Computed values

Formula & Symmetry & Functional & Result \\
\hline
C10H18MnN4O10 & C2/m & r2SCAN+U+rVV10 & 300 K effective density of valence-band states NV 6.3e+20 per cm³; energy offset ΔE to the next same-spin valence band 0.29 eV; energy distance to the opposite-spin VBM 1.42 eV \\
Cu3ZnSi & R-3m & r²SCAN & bulk elastic modulus 117 GPa \\
TlK3F4 & I4/mmm & r2SCAN shifted to the HSE06 gap & refractive index perpendicular to the c axis at 589 nm 1.62; index of refraction along c at a wavelength of 589 nm 1.60 \\
PtRhMnMg & F-43m & r²SCAN & density of states at the Fermi energy including spin-orbit interaction 0.34 per eV per atom; atomization energy per atom with SOC 4.48 eV/atom \\